Simulation summary

Q: What does RPBE give for a (001) slab of triclinic Zr12Si8SeS3 [P-1, #2] (slab: large)?
A: The adsorption energy of O by RPBE is -0.23 eV.

Q: What does r2SCAN give for cubic MgPdS [F-43m, #216]?
A: The formation energy is -0.66 eV per atom.

Q: What does r2SCAN give for a (131) slab of orthorhombic Co2NiGe3 [Cmmm, #65]?
A: The work function is 4.79 eV.

Q: What does r2SCAN give for the (001) surface of ThCo2Si2 [I4/mmm]?
A: The adsorption energy of whole CH4 in r2SCAN is -0.13 eV.

Q: What does r2SCAN give for a (131) slab of monoclinic Sr3GeI2 [C2/m, #12]?
A: The surface energy is 0.36 J/m².

Task: estimate the r2SCAN result for a (031) slab of orthorhombic BaHfW2O6 [Amm2, #38] (remark: may be polar).
Answer: surface energy 1.58 J/m²

Q: What does r2SCAN+rVV10 give for rhombohedral Cs2Ba3Au18 [R-3m, #166]?
A: The formation energy is -0.39 eV per atom.

Task: estimate the r2SCAN+rVV10 result for rhombohedral CaLa7Si8Te24 [R3, #146].
Answer: bulk modulus 22 GPa